First-principles data

| crystal | space group | system | functional | result |
|---|---|---|---|---|
| NiRu7 | P-6m2 | - | DFT-r2SCAN | density of states within about 0.4 eV of the Fermi level 1.026 states/eV per atom; energy of mixing from Ru and Ni in the P63/mmc structure 66.97 meV/atom |
| Heusler Co$_{2}$FeGe | Fm-3m | Pd incorporated on the Co sublattice, 1 in every 16 substituted | DFT-PBEsol | density of states within about 0.4 eV of the Fermi level 1.073 states/eV per atom; spin polarisation near the Fermi level -63.92 %; net spin moment of the cell 42.07 μB; largest spin moment on one atom 2.818 μB |
| ScAl2Si | I-4m2 | Pb substituting for Si, 11.1% Pb | DFT-PBEsol | density of states within about 0.4 eV of the Fermi level 0.363 states/eV per atom |
| intermetallic Ba$_{2}$Au | I4/mmm | - | HSEsol | density of states within about 0.4 eV of the Fermi level 0.755 states/eV per atom |
| intermetallic Mg$_{3}$Sc$_{3}$Rh$_{2}$ | P-62m | - | DFT-r2SCAN | density of states within about 0.4 eV of the Fermi level 0.684 states/eV per atom |
| MnP-type WP | Pnma | In incorporated on the W sublattice, 1 in every 16 substituted | DFT-HSE06 | density of states within about 0.4 eV of the Fermi level 0.332 states/eV per atom |
| magnesium molybdenum silicide MgMo$_{2}$Si$_{2}$ | P4/mbm | neutral vacancy on the Mo sublattice, simulation box of 30 atoms | DFT (LDA) | density of states within about 0.4 eV of the Fermi level 0.324 states/eV per atom |
| intermetallic YSc$_{3}$Zn$_{8}$ | P3m1 | neutral Y antisite on the Zn site (site 4 of 4), simulation box of 36 atoms | DFT-PBEsol | density of states within about 0.4 eV of the Fermi level 0.805 states/eV per atom |